DFT results

rutile-phase TiO2 containing 1 Al and 1 Ta in place of Ti atoms per 8 formula units, stress-free Cm structure, most stable atomic arrangement found, ideal rutile cell setting (a ≤ b) | PBEsol on r²SCAN+rVV10 geometries (remark: not checked against measurements) | average tantalum Born charge along a 7.09 e | average Born effective charge of Ta along the b axis 7.09 e | mean cc component of the Born effective charge tensor of Ta 8.60 e | average oxygen Born charge along a -2.90 e | average Born effective charge of O along the b axis -2.90 e | mean cc component of the Born effective charge tensor of O -3.40 e
SiF3N(CH3)2 adsorbed on RhSi(011) (MnP type, b < a < c setting) with Si termination | detailed balance with unit sticking on rev-vdW-DF2 (remark: this method missed its lab check on binding energies) | log10(k_des/s⁻¹) at 200 °C 9.5 | log10(k_des/s⁻¹) at 300 °C 10.9 | log10(k_des/s⁻¹) at 400 °C 11.9
c-indium(III) oxide, complex of a substitutional Al impurity at the In site and a substitutional C impurity at the O site, charge +4, C1 symmetry, local vibrational mode: the 3rd highest of 7 found about its light atoms | r2SCAN meta-GGA (remark: its lab check passed, but had no case like this; further local modes may be missing) | mode frequency (harmonic) 817 cm⁻¹ | harmonic frequency with ¹³C substituted for ¹²C at the defect C atom 811 cm⁻¹
Na + Ta system (two neutral atoms in free space), head-on approach along the lowest potential curve found, at the stated c.m. energy | scalar-relativistic CCSD(T) (remark: not checked against measurements) | apsis of the collision at 300 eV 0.735 Å | apsis of the collision at 1000 eV 0.524 Å | apsis of the collision at 3000 eV 0.3601 Å
amorphous indium-gallium oxide (3:1 In:Ga), O atom (bonded to 2 In and 2 Ga at 2.04 to 2.22 Å), quenched sample no. 1, free of defects | LAK on r²SCAN geometries (remark: such values missed their lab check; a learned potential made the glass) | electric quadrupole coupling constant C_Q of the O-17 nucleus 1.30 MHz
ScF3 (100) facet at its site of sixfold coordination, reaction ScI2* + F* → Sc vacancy + ScFI2(g) at a top Sc atom (originally bonded to 6 F), simulation cell with a 1.62 nm² cross-section parallel to the surface | HSE06-D3(BJ)//r²SCAN+rVV10 (remark: not checked against measurements; includes a rearrangement of the surface; the vacancy's form may be peculiar to r2SCAN+rVV10) | desorption energy of the volatile etch product 5.36 eV
elementary step Al(CH3)3F* + TiF3* → Al(CH3)2F* + Ti(CH3)F3* on Al-terminated Al3Ti(110) | optB88-vdW//rev-vdW-DF2 (remark: this method puts whole depositions too far uphill) | energy of reaction with all species adsorbed separately -0.89 eV
β-Si3N4(0001) with 4.0 HF/nm² adsorbed on a surface initially bearing 6.0 F/nm² and 6.0 NH/nm², reaction HF(g) → HF(surface, split or whole), simulation cell with a 1.50 nm² cross-section parallel to the surface | HSE06//r²SCAN+rVV10 (remark: not checked against measurements; a rebuilt layer, which a real surface needn't reach) | cumulative average reaction energy up to this coverage, starting from zero -0.78 eV | coverage-averaged reaction energy, 2.7 nm⁻² → this coverage -0.72 eV